compound & case & functional & remark & electric quadrupole coupling constant C_Q of the O-17 nucleus [MHz] & asymmetry parameter of the nuclear quadrupole interaction \\
\hline
amorphous InGaZnO4 (cooled at 270 K/ps) & O atom (of a hydroxyl; neighbours Zn at 2.06 Å (which has 4 O), In at 2.11 Å (5 O), Zn at 2.26 Å (5 O); H at 0.978 Å; 0.98 Å from the defect) at interstitial H (charge +1; as a hydroxyl; nearest metals Zn at 2.2 Å, Ga at 2.4 Å, Zn at 2.6 Å, Zn at 2.7 Å and In at 2.7 Å) & LAK on r2SCAN geometries & such values missed their lab check; a learned potential made the glass; the sign means little, as η is near 1 & -5.62 & 0.80 \\